{"compound": "orthorhombic Ni7Fe", "space_group": "Cmmm", "method": "PBEsol", "distance from iron to the furthest atom in its first coordination sphere [Å]": 2.458}
{"compound": "MnFePt2", "space_group": "Pmmm", "system": "-1.6% uniaxial strain along [010]", "method": "PBE", "distance from iron to the furthest atom in its first coordination sphere [Å]": 2.796, "average strain perpendicular to the loading direction [%]": 0.631}
{"compound": "FePtNi6", "space_group": "Pmm2", "method": "PBEsol", "distance from iron to the furthest atom in its first coordination sphere [Å]": 2.517}
{"compound": "monoclinic NiFeB2", "space_group": "P21/m", "system": "-0.8% uniaxial strain parallel to [001]", "method": "PBEsol", "distance from iron to the furthest atom in its first coordination sphere [Å]": 2.136, "average strain perpendicular to the loading direction [%]": 0.291}
{"compound": "monoclinic PtFeGe2", "space_group": "P21", "system": "+2.4% isotropic strain within the (001) plane", "method": "PBE", "distance from iron to the furthest atom in its first coordination sphere [Å]": 2.806, "perpendicular strain ε⊥ along the (001) normal [%]": -3.619}
{"compound": "orthorhombic FeMnCs2S4", "space_group": "Imm2", "system": "-3% isotropic strain within the (001) plane", "method": "PBE", "remark": "not the ground state", "distance from iron to the furthest atom in its first coordination sphere [Å]": 2.215, "perpendicular strain ε⊥ along the (001) normal [%]": 0.752}
{"compound": "monoclinic NiFeMn", "space_group": "Cm", "system": "-1.5% uniaxial strain parallel to [010]", "method": "PBE", "distance from iron to the furthest atom in its first coordination sphere [Å]": 2.537, "average strain perpendicular to the loading direction [%]": 0.292}
{"compound": "monoclinic Co2FeMn", "space_group": "P2/m", "system": "+1.2% isotropic strain within the (010) plane", "method": "PBEsol", "distance from iron to the furthest atom in its first coordination sphere [Å]": 2.460, "perpendicular strain ε⊥ along the (010) normal [%]": -0.870}
{"compound": "monoclinic FeNi", "space_group": "Cm", "system": "+2% isotropic strain within the (001) plane", "method": "PBE", "distance from iron to the furthest atom in its first coordination sphere [Å]": 2.625, "perpendicular strain ε⊥ along the (001) normal [%]": -2.202}
{"compound": "FeNiB", "space_group": "Ima2", "method": "PBEsol", "distance from iron to the furthest atom in its first coordination sphere [Å]": 2.685}
{"compound": "orthorhombic PtFeMn", "space_group": "Fmm2", "system": "-4.5% uniaxial strain parallel to [001]", "method": "PBE", "distance from iron to the furthest atom in its first coordination sphere [Å]": 2.747, "average strain perpendicular to the loading direction [%]": 1.956}
{"compound": "monoclinic Ni3Fe2Mn", "space_group": "P2/m", "system": "+2% isotropic strain within the (001) plane", "method": "PBE", "distance from iron to the furthest atom in its first coordination sphere [Å]": 2.642, "perpendicular strain ε⊥ along the (001) normal [%]": -1.178}
{"compound": "monoclinic CoFe4Mn3", "space_group": "C2/m", "system": "-2% uniaxial strain parallel to [100]", "method": "PBEsol", "distance from iron to the furthest atom in its first coordination sphere [Å]": 2.435, "average strain perpendicular to the loading direction [%]": 0.651}
{"compound": "orthorhombic FeSb", "space_group": "Cmcm", "system": "-1.6% isotropic strain within the (001) plane", "method": "PBEsol", "distance from iron to the furthest atom in its first coordination sphere [Å]": 2.574, "perpendicular strain ε⊥ along the (001) normal [%]": 1.269}
{"compound": "monoclinic NiFe2", "space_group": "C2/m", "system": "-1% isotropic strain within the (001) plane", "method": "PBEsol", "distance from iron to the furthest atom in its first coordination sphere [Å]": 2.554, "perpendicular strain ε⊥ along the (001) normal [%]": 1.077}
{"compound": "FeCoNi2", "space_group": "Cm", "system": "+3% biaxial strain in the (001) plane", "method": "LDA", "distance from iron to the furthest atom in its first coordination sphere [Å]": 2.544, "perpendicular strain ε⊥ along the (001) normal [%]": -2.926}
{"compound": "orthorhombic AlInFe2Sc4", "space_group": "Pmmm", "method": "PBE", "distance from iron to the furthest atom in its first coordination sphere [Å]": 2.729}
{"compound": "orthorhombic CoFe2Mn", "space_group": "Cmmm", "system": "+1.5% isotropic strain within the (100) plane", "method": "PBEsol", "distance from iron to the furthest atom in its first coordination sphere [Å]": 2.431, "perpendicular strain ε⊥ along the (100) normal [%]": -1.597}
{"compound": "Fe2OSe", "space_group": "Cmmm", "method": "PBEsol", "distance from iron to the furthest atom in its first coordination sphere [Å]": 1.920}
{"compound": "orthorhombic NiPd2CoFe2", "space_group": "Amm2", "system": "+3% uniaxial strain parallel to [010]", "method": "PBE", "distance from iron to the furthest atom in its first coordination sphere [Å]": 2.717, "average strain perpendicular to the loading direction [%]": -1.103}
{"compound": "orthorhombic RhFeSc", "space_group": "Imma", "system": "+1.5% isotropic strain within the (001) plane", "method": "PBE", "distance from iron to the furthest atom in its first coordination sphere [Å]": 2.541, "perpendicular strain ε⊥ along the (001) normal [%]": -1.563}
{"compound": "monoclinic NiCoFe", "space_group": "P2/m", "system": "-1.6% uniaxial strain parallel to [001]", "method": "PBE", "distance from iron to the furthest atom in its first coordination sphere [Å]": 2.552, "average strain perpendicular to the loading direction [%]": 0.391}
{"compound": "monoclinic CoFe3B4", "space_group": "Pm", "system": "+2% uniaxial strain parallel to [001]", "method": "r2SCAN", "remark": "doubtful", "distance from iron to the furthest atom in its first coordination sphere [Å]": 2.203}
{"compound": "orthorhombic Sn3Co2Fe", "space_group": "Cmmm", "method": "PBEsol", "distance from iron to the furthest atom in its first coordination sphere [Å]": 2.626}